{"formula": "Li₂TlAlS₄", "sg": "C2, #5", "xc": "PBEsol", "mean atomic volume [Å^3/atom]": 22}
{"formula": "Ca2ZnSn", "sg": "P4/mmm", "case": "neutral Sn vacancy, 32-atom cell, from the pure elements", "xc": "vdW-DF2", "remark": "doubtful: it includes the strain energy of another functional's geometry", "defect formation energy [eV]": 1.2}
{"formula": "CsPbInCl6", "sg": "P312", "case": "Au substituting for Pb, 1 in 6", "xc": "PBE0", "theoretical energy gap between occupied and unoccupied states [eV]": 2.641, "total spin moment per cell [μB]": 1, "maximum atom-resolved spin moment [μB]": 0.475}
{"formula": "TaNb₃Mo", "sg": "P-1, #2", "case": "(010) surface plane, 10.3-Å-thick slab", "xc": "r²SCAN+SOC", "E_vac − EF [eV]": 3.7}
{"formula": "diiron silicide", "sg": "P-3m1, #164", "case": "(11-20) surface plane, 3.9-Å-thick slab", "xc": "MACE-MPA-0 (machine-learned potential)", "surface energy γ [J/m^2]": 2.1}
{"formula": "Ga₄AlP₃As₂", "sg": "F222, #22", "xc": "r²SCAN", "conduction-band effective mass [mₑ]": 0.31}
{"formula": "CdHg₄Te₅", "sg": "Imm2, #44", "case": "(010) surface plane, 11.5-Å-thick slab", "xc": "Stillinger-Weber (force field)", "surface energy γ [J/m^2]": 0.4}
{"formula": "Y2SnN", "sg": "R-3m", "xc": "HSE06", "electronic DOS in a window of about ±0.4 eV centered on the Fermi energy [states/eV per atom]": 0.238}
{"formula": "Sr₂Au₃Ga₄Sb", "sg": "C222, #21", "case": "In_Ga defect (site 1 of 3), site fraction 1/12", "xc": "PBEsol", "substitutional energy [eV]": 0.2}
{"formula": "manganese ditelluride", "sg": "Cmcm, #63", "xc": "rVV10", "lattice constant a [Å]": 3.904, "lattice parameter b [Å]": 6.555, "c lattice constant [Å]": 12.50}
{"formula": "FeCo₆P₄", "sg": "P-6m2, #187", "case": "neutral V_P defect (9-fold site), 33-atom cell, chemical potentials of the pure elements", "xc": "r²SCAN", "remark": "not the ground state; doubtful: it includes the strain energy of another functional's geometry", "defect formation energy [eV]": 3.7}
{"formula": "Ba2SrCa", "sg": "P4mm", "xc": "PET-OMat-S (machine-learned potential)", "bulk modulus B0 [GPa]": 10}